Calculated properties

crystal & space group & system & method & remark & ΔH$_f$ [eV per atom] \\
\hline
Cd5HgTe6 & C2 & - & HSE06 & - & -0.55 \\
Co4Ag5Cu3 & P3m1 & - & HSE06 & doubtful & 0.09 \\
Ag$_2$Au & Immm & - & HSE06 & doubtful: it includes the strain energy of another functional's geometry & -0.05 \\
Cu$_{10}$InSnZn$_8$ & I4/mmm & - & r²SCAN+D3(BJ) & - & -0.04 \\
Ag$_2$GeS$_2$Te & Imm2 & - & PBEsol & - & -0.16 \\
Hf$_3$Se$_2$ & I4/mmm & - & optB88-vdW & - & -0.97 \\
AsGe$_3$P$_2$ & C2/m & isolated sheet, 1L nanosheet & MACE-MPA-0+D3(BJ) (machine-learned potential) & - & 0.10 \\
NiPdSi & P-62m & - & r2SCAN & - & -0.48 \\
BaCuO$_4$ & P-1 & - & PBEsol & - & -1.24 \\
CuRhSe$_4$ & P2/m & - & LDA & doubtful: it includes the strain energy of another functional's geometry & -0.27 \\
CuGa$_4$Ir$_2$Sr & R-3m & - & PBEsol & - & -0.38 \\
La2AuAl6Ge4 & R-3m & - & r2SCAN & - & -0.55 \\
Ti3Nb3Pt2 & R32 & - & MACE-MPA-0 (machine-learned potential) & - & -0.54 \\
GeSi$_2$ & P4$_3$2$_1$2 & - & r2SCAN & - & 0.22 \\
FeKS$_3$ & R-3m & - & r2SCAN & - & -0.52 \\
CTi$_2$V & P6$_3$/mmc & - & HSE06 & doubtful: it includes the strain energy of another functional's geometry & -0.38 \\
W2ReS4Se2 & Cm & - & PET-OMAD-S (machine-learned potential) & doubtful: it includes the strain energy of another functional's geometry & -0.64 \\
Ni$_{12}$Re$_2$W & I4/m & - & MACE-MPA-0 (machine-learned potential) & - & -0.07 \\
AlAs$_2$Ga$_3$N$_2$ & Cm & - & MS0 & doubtful: it includes the strain energy of another functional's geometry & -0.23 \\
CoFe$_4$Mn$_2$ & R3m & - & PBEsol & doubtful & 0.04 \\
BaBiHgNa & F-43m & - & PET-MAD-S 1.6+D3(BJ) (machine-learned potential) & - & -0.74 \\
Fe$_4$MgRh$_5$ & P4/mmm & - & r2SCAN & - & -0.32 \\
K3NbO2S2 & Fmm2 & - & PBEsol & - & -1.76 \\
K2SrSnBr6 & R3 & - & SevenNet-l3i5 (machine-learned potential) & - & -1.68 \\